{"formula": "W", "sg": "Pm-3n", "case": "+2% uniaxial strain along [111]", "xc": "r2SCAN", "lattice constant a [Å]": 5.072, "density [g/cm³]": 18.73, "mean distance to the nearest neighbour [Å]": 2.605, "shortest distance from W to its first shell of neighbours [Å]": 2.536, "longest distance from W to its first shell of neighbours [Å]": 3.149, "mean transverse strain [%]": -0.672, "expt.": "unstrained W (β (A15), Pm-3n): density = 19 g/cm³; unstrained W (β-W (A15), Pm-3n): a = 5.051 Å"}
{"formula": "Ir7Cd", "sg": "Fm-3m, #225", "case": "on the lattice of Ir7Ga", "xc": "HSE06", "longitudinal speed of sound in a polycrystal [km/s]": 5.631, "transverse speed of sound in a polycrystal [km/s]": 3.155, "elastic Debye temperature [K]": 433.8}
{"formula": "Sc5MnPd4", "sg": "P4/mmm, #123", "case": "spins alternating (001) planes", "xc": "MS0", "density of states within about 0.4 eV of the Fermi level [states/eV per atom]": 0.725}
{"formula": "Re3Si", "sg": "Fm-3m, #225", "xc": "HSE06", "energy of formation [eV per atom]": 0.09, "expt.": "Re3Si (phase not stated): formation enthalpy = -51.7 kJ/mol (298 K)"}
{"formula": "Xe (xenon)", "sg": "Fm-3m, #225", "case": "at 4.5 GPa", "xc": "revTPSS", "mean electron mass [electron masses]": 0.45}
{"formula": "ZrGe3O8", "sg": "C2/m, #12", "xc": "PBEsol", "energy of formation [eV per atom]": -2.15}
{"formula": "GeSn4S2Te3", "sg": "I4/mmm, #139", "xc": "HSE06", "energy of formation [eV per atom]": -0.18}
{"formula": "ScNbCo4", "sg": "F-43m, #216", "xc": "TM", "volume [Å³ per atom]": 12.6}
{"formula": "V4Fe4Zn3Cu", "sg": "I4mm, #107", "xc": "PBEsol", "volume [Å³ per atom]": 11.9}
{"formula": "Al2NbB4", "sg": "Immm, #71", "xc": "LDA", "energy of formation [eV per atom]": -0.28}
{"formula": "GeH3Cl (germyl chloride)", "sg": "Cmc21, #36", "xc": "r2SCAN+D3(BJ)", "volume [Å³ per atom]": 15.9}
{"formula": "CoNi7", "sg": "P-6m2, #187", "xc": "LDA", "elastic constant C13 [GPa]": 162.4, "elastic constant C33 [GPa]": 443.6, "elastic constant C44 [GPa]": 73.02, "largest spin moment on one atom [μB]": 1.693, "magnetocrystalline anisotropy (positive for an easy axis) [meV/atom]": 0.016, "magnetocrystalline anisotropy per volume (positive for an easy axis) [MJ/m³]": 0.248}
{"formula": "PbGe3Te4", "sg": "R3m", "xc": "BEEF-vdW", "onset of strong absorption (10 per μm) [eV]": 1.150, "reflectance at 589 nm [%]": 55.68, "refractive index at 589 nm": 5.333, "extinction coefficient at 589 nm": 2.833, "refractive index at 193 nm": 0.790, "extinction coefficient at 193 nm": 1.353}
{"formula": "Hf5Al", "sg": "P-62m, #189", "case": "on the lattice of Ti5Al", "xc": "revTPSS", "density of states within about 0.2 eV of the Fermi level [states/eV per atom]": 0.562}
{"formula": "K4Zn4As2BiSb", "sg": "I4mm, #107", "xc": "HSE06", "energy of formation [eV per atom]": -0.44}
{"formula": "AlSnO3", "sg": "P-31m, #162", "xc": "vdW-DF3-opt1", "mean electron mass [electron masses]": 0.32}